Computed values

PET-MAD-S 1.6 (machine-learned potential) run on tetragonal YAgOS [No. 119], under an applied pressure of 6 GPa (remark: without LO-TO splitting) finished: highest-frequency Γ mode without LO–TO splitting = 435 cm⁻¹